Simulation summary

- Au$_3$GaSe$_2$Te$_2$ (#8), 2/2 SL: PET-OMat-S (machine-learned potential) formation energy -0.15 eV per atom
- CGaNbTa (#7), 2/2 SL: PET-MAD-S 1.6 (machine-learned potential) formation energy -0.61 eV per atom
- K$_2$Na$_2$PoTe (#99), 1/1 SL: HSE formation energy -1.06 eV per atom
- AuNi$_4$ (#71): GGA-PBEsol formation energy 0.08 eV per atom